First-principles data

| Formula | Symmetry | Case | experiment | Method | Remark | Surface energy [J/m^2] |
|---|---|---|---|---|---|---|
| CrSi2-type TaGe2(0001) surface | - | d_slab = 11.3 Å | - | PBE | - | 1.73 |
| PdNi3(100) surface | Pmmn, orthorhombic | d_slab = 4.1 Å | - | LDA | doubtful: it includes the strain energy of another functional's geometry | 2.40 |
| HfTiO4(100) surface | C2/m, monoclinic | d_slab = 10.0 Å | - | PBEsol | - | 1.27 |
| ZnAl(11-20) surface | R-3m, rhombohedral | d_slab = 4.3 Å | - | SevenNet-l3i5 (machine-learned potential) | - | 0.89 |
| In2CS(11-20) surface | P3m1, trigonal | d_slab = 7.6 Å | - | PBEsol | - | 0.83 |
| Pd(110) surface | - | d_slab = 21.9 Å | Pd (fcc, Fm-3m): mean surface energy = 2.1 J/m² | r²SCAN | doubtful: it includes the strain energy of another functional's geometry | 1.89 |
| Mn2CdSi(110) surface | P4/mmm, tetragonal | d_slab = 5.8 Å | - | PET-OMat-S (machine-learned potential) | - | 1.12 |
| Ge2N2O | Cmc21 | (010) surface, 5.8 Å film | - | PBE | - | 1.44 |
| Hf3TiC2N2(110) surface | P4mm, tetragonal | d_slab = 11.4 Å | - | r²SCAN | - | 1.60 |
| Ruddlesden-Popper Ba2PbO4(001) surface | - | d_slab = 6.6 Å | - | PBEsol | - | 0.61 |
| Ti2IrNiGe2 | Pmn21 | (100) surface, 5.8 Å film | - | r²SCAN | - | 2.18 |
| Cd2HgTe3 | I-4m2 | (100) surface, 9.4 Å film | - | Stillinger-Weber (force field) | - | 0.53 |
| BaNi2As2(001) surface | C2/m, monoclinic | d_slab = 7.8 Å | - | r²SCAN | doubtful: it includes the strain energy of another functional's geometry | 0.63 |
| hcp Ti(11-20) surface | - | d_slab = 5.9 Å | Ti (P63/mmc): mean surface energy = 1.7 J/m² | PBEsol | doubtful: it includes the strain energy of another functional's geometry | 2.24 |
| ε-Ti2N(100) surface | P42/mnm, tetragonal | d_slab = 7.4 Å | - | LDA | doubtful: it includes the strain energy of another functional's geometry | 3.42 |
| rock-salt HfC(001) surface | Fm-3m, cubic | d_slab = 11.6 Å | HfC (phase not stated): mean surface energy = 1.825 J/m² (1773 K, multiphase equilibrium) | PBEsol | - | 1.97 |
| ZnSnN2(11-20) surface | R3m, rhombohedral | d_slab = 8.5 Å | - | PBE | - | 1.17 |
| A-La2O3(0001) surface | - | d_slab = 18.6 Å | - | revPBE | doubtful: it includes the strain energy of another functional's geometry | 0.59 |
| HfW2TiO8 | Cmmm | (010) surface, 3.4 Å film | - | PBE | doubtful: it includes the strain energy of another functional's geometry | 1.18 |
| W3Mo2(010) surface | Fmmm, orthorhombic | d_slab = 4.4 Å | - | PET-OMAD-S (machine-learned potential) | - | 3.16 |
| hexagonal GeO2(0001) surface | - | d_slab = 9.5 Å | - | MACE-MPA-0 (machine-learned potential) | - | 0.49 |
| CuSe2(100) surface | Pnnm, orthorhombic | d_slab = 10.1 Å | - | revPBE | doubtful: it includes the strain energy of another functional's geometry | 0.35 |
| beta-Ge3N4(0001) surface | - | d_slab = 7.8 Å | - | MACE-MPA-0 (machine-learned potential) | - | 1.77 |
| In3Al2As4Sb(010) surface | Cm, monoclinic | d_slab = 8.5 Å | - | optB88-vdW | doubtful: it includes the strain energy of another functional's geometry | 0.64 |
| Te-I(0001) surface | - | d_slab = 4.0 Å | - | r²SCAN | - | 0.38 |
| L10 NiFe(110) surface | - | d_slab = 7.0 Å | - | r²SCAN | - | 2.58 |
| CaC2-I(110) surface | I4/mmm, tetragonal | d_slab = 16.2 Å | - | SevenNet-l3i5 (machine-learned potential) | - | 0.33 |
| CdZnSSe | Pmc21 | (010) surface, 7.0 Å film | - | PBEsol | - | 0.38 |
| PtPb4(101) surface | P4/nbm, tetragonal | d_slab = 8.9 Å | - | PET-MAD-S 1.6 (machine-learned potential) | - | 0.49 |
| Ni2Si(110) surface | Fm-3m, cubic | d_slab = 13.2 Å | - | r²SCAN | doubtful: it includes the strain energy of another functional's geometry | 1.75 |
| zinc-blende AlN(110) surface | - | d_slab = 6.2 Å | - | LAK | doubtful: it includes the strain energy of another functional's geometry | 2.46 |
| anti-CdCl2-type Y2C(11-20) surface | - | d_slab = 9.0 Å | - | r²SCAN | doubtful: it includes the strain energy of another functional's geometry | 1.45 |